First-principles data

Task: estimate the r2SCAN + SOC result for holes in CdCl2-type CdBr2 (space group R-3m).
Answer: 300 K Seebeck coefficient when doped to 1e+18 carriers per cubic centimeter 738 μV K⁻¹, 300 K Seebeck coefficient when doped to 1e+19 carriers per cubic centimeter 540 μV K⁻¹, 300 K Seebeck coefficient when doped to 1e+20 carriers per cubic centimeter 346 μV K⁻¹ and 300 K Seebeck coefficient when doped to 1e+21 carriers per cubic centimeter 169 μV K⁻¹

Q: What does PBEsol+U give for blossite (copper pyrovanadate)?
A: The single-crystal elastic constant C44 is 35.9 GPa, the single-crystal elastic constant C55 is 34.7 GPa and the single-crystal elastic constant C66 is 41.4 GPa.

Q: What does r2SCAN+rVV10 give for yttrium oxynitrate (YO(NO3)) (space group Pcca) (at a temperature of 300 K)?
A: The cutoff frequency for 50% of the phonon heat transport is 95 cm⁻¹ and the cutoff frequency for 90% of the phonon heat transport is 471 cm⁻¹.

Q: What does r2SCAN give for CAS2 (CaAl2Si2O8) (space group P-3c1) (at a temperature of 300 K)?
A: The cutoff frequency for 50% of the phonon heat transport is 101 cm⁻¹ and the cutoff frequency for 90% of the phonon heat transport is 261 cm⁻¹.

Task: estimate the r2SCAN result for Ca2MgPt2 (space group Immm) (remark: without LO-TO splitting).
Answer: highest-frequency Γ mode without LO–TO splitting 306 cm⁻¹

Q: What does r2SCAN give for ordered Ga0.5Al0.5N (space group Pmc21)?
A: The Froehlich coupling parameter of the electron polaron is 0.591, the electron polaron stabilization energy is 60 meV, the polaron effective mass m*_p (electron) is 0.29 mₑ, the Fröhlich polaron coupling constant for holes is 1.60, the polaronic binding energy of a hole is 164 meV and the polaron-renormalized hole effective mass is 2.6 mₑ.

Task: estimate the HSE06 result for CdBeSe2 (space group I-42d).
Answer: clamped-ion dielectric permittivity ε(∞) 5.99, refractive index n 2.45, birefringence 0.082, normal-incidence reflectance below the band gap 0.176 and electronic polarizability 13.2 Å³ per formula unit

Q: What does r2SCAN+rVV10 give for Ba2ZnSbN (space group P21/m) (at 600 K)?
A: The upper cut-off frequency enclosing 50% of the integrated spectral thermal conductivity κ(ω) for 100 nm grains is 45 cm⁻¹ and the upper cut-off frequency enclosing 90% of the integrated spectral thermal conductivity κ(ω) for 100 nm grains is 100 cm⁻¹.